DFT results

compound, space group, method, mean atomic volume [Å³/atom]
CaLaN4, P4/mmm, DFT (r2SCAN), 13.8
Au1 In1 Zr2, "P4/mmm, no. 123", DFT (r2SCAN), 20.7